First-principles data

Calculations on cubic PbTiO3 (Pm-3m) (started as Pmmm) with LDA yield an E − E(P4mm) of 17.44 meV per atom.